amorphous mixed oxide of indium, gallium and zinc in the atomic proportions 3:1:1, Ga atom (bonded to 4 O; 3.78 Å from the defect) at interstitial H (charge -1; as a hydroxyl; nearest metals Ga at 2.5 Å, In at 2.7 Å, In at 3.0 Å, In at 3.0 Å and In at 3.3 Å) / HSE06 on r2SCAN geometries (remark: such values missed their lab check; a learned potential made the glass; it may ionize in a larger cell; metals trap two of the electrons, and in HSE06 such forms are almost never as stable as charge +1; includes a lasting rearrangement of the glass; the sign means little, as η is near 1) / ⁷¹Ga quadrupole coupling constant (C_Q): -24.9 MHz
amorphous InGaZnO4 of low density (4.75 g/cm³), Ga atom (bonded to 4 O; 3.66 Å from the defect) at interstitial H (charge -1; as H on metal; nearest metals In at 1.8 Å, Ga at 3.0 Å, Ga at 3.0 Å, In at 3.0 Å and Zn at 3.1 Å) / LAK on r2SCAN geometries (remark: such values missed their lab check; a learned potential made the glass; usually not the lowest form at this charge) / ⁷¹Ga quadrupole coupling constant (C_Q): 19.8 MHz
amorphous Ga-Zn oxide (Ga:Zn = 5:1), Ga atom (bonded to 4 O; to 5 O without the defect; 2.39 Å from the defect) at an O vacancy holding one H (charge +1; as H on metal; the missing O was bonded to 3 Ga; nearest metals Ga at 1.8 Å, Ga at 2.2 Å, Ga at 2.4 Å, Ga at 3.3 Å and Ga at 3.5 Å) / r²SCAN (remark: such values missed their lab check; a learned potential made the glass) / ⁷¹Ga quadrupole coupling constant (C_Q): 38.2 MHz / EFG asymmetry parameter η: 0.30
amorphous indium-gallium oxide (3:1 In:Ga), Ga atom (bonded to 5 O at 1.81 to 2.12 Å), defect-free quenched configuration #1 / HSE06 on r2SCAN geometries (remark: such values missed their lab check; a learned potential made the glass; the sign means little, as η is near 1) / ⁷¹Ga quadrupole coupling constant (C_Q): -20.1 MHz
amorphous mixed oxide of indium, gallium and zinc in the atomic proportions 1:4:1, Ga atom (bonded to 4 O at 1.86 to 1.90 Å) (the higher in coupling of 2 such), defect-free quenched configuration #1 / r2SCAN with semicore states (remark: such values missed their lab check; a learned potential made the glass) / ⁷¹Ga quadrupole coupling constant (C_Q): 23.9 MHz
amorphous mixed oxide of indium, gallium and zinc in the atomic proportions 2:2:1, Ga atom (bonded to 4 O; 3.68 Å from the defect) at interstitial H (charge +1; as a hydroxyl; nearest metals Zn at 2.3 Å, In at 2.5 Å, Zn at 2.6 Å, In at 2.6 Å and In at 2.8 Å) / LAK on r2SCAN geometries (remark: such values missed their lab check; a learned potential made the glass) / ⁷¹Ga quadrupole coupling constant (C_Q): -12.1 MHz
amorphous In-Ga-Zn oxide (In:Ga:Zn = 3:1:2), Ga atom (bonded to 5 O at 1.86 to 2.12 Å), defect-free, quenched sample 6 / HSE06 on r2SCAN geometries (remark: such values missed their lab check; a learned potential made the glass; the sign means little, as η is near 1) / ⁷¹Ga quadrupole coupling constant (C_Q): 9.7 MHz
amorphous Ga-Zn oxide (Ga:Zn = 1:1), Ga atom (bonded to 4 O; 2.41 Å from the defect) at interstitial H (charge -1; as H on metal; nearest metals Zn at 1.7 Å, Zn at 1.9 Å, Ga at 2.4 Å, Ga at 3.2 Å and Zn at 3.3 Å) / r²SCAN (remark: such values missed their lab check; a learned potential made the glass; usually not the lowest form at this charge) / ⁷¹Ga quadrupole coupling constant (C_Q): -16.2 MHz / EFG asymmetry parameter η: 0.83
amorphous mixed oxide of indium, gallium and zinc in the atomic proportions 1:3:2, Ga atom (bonded to 4 O at 1.82 to 1.89 Å), defect-free quenched configuration #5 / r2SCAN with semicore states (remark: such values missed their lab check; a learned potential made the glass) / ⁷¹Ga quadrupole coupling constant (C_Q): -14.6 MHz
amorphous indium-gallium oxide (1:5 In:Ga), Ga atom (bonded to 4 O; to 5 O without the defect; 2.53 Å from the defect) at an O vacancy (charge 0; the missing O was bonded to 2 In and 2 Ga; nearest metals In at 2.0 Å, In at 2.0 Å, Ga at 2.1 Å, Ga at 2.5 Å and Ga at 3.1 Å) / r²SCAN (remark: such values missed their lab check; a learned potential made the glass) / ⁷¹Ga quadrupole coupling constant (C_Q): 24.9 MHz / EFG asymmetry parameter η: 0.39
amorphous In-Ga-Zn oxide (In:Ga:Zn = 2:3:1), Ga atom (neighbours O at 1.95, 1.97, 1.97, 1.98, 2.02 and 2.07 Å; nearest metal Ga at 2.84 Å; 3.64 Å from the defect) at an O vacancy (charge +2; the missing O was bonded to 1 In and 2 Ga; nearest metals In at 2.1 Å, Ga at 2.3 Å, Ga at 2.5 Å, Ga at 2.6 Å and Ga at 3.5 Å) / r²SCAN (remark: such values missed their lab check; a learned potential made the glass; the sign means little, as η is near 1) / ⁷¹Ga quadrupole coupling constant (C_Q): -6.1 MHz / EFG asymmetry parameter η: 0.89
amorphous mixed oxide of indium, gallium and zinc in the atomic proportions 4:1:1, Ga atom (bonded to 5 O; 3.94 Å from the defect) at an O vacancy holding one H (charge +1; as H on metal; the missing O was bonded to 2 In and 2 Ga; nearest metals Ga at 1.8 Å, Ga at 2.0 Å, In at 2.3 Å, In at 2.4 Å and Ga at 3.4 Å) / LAK on r2SCAN geometries (remark: such values missed their lab check; a learned potential made the glass) / ⁷¹Ga quadrupole coupling constant (C_Q): 18.7 MHz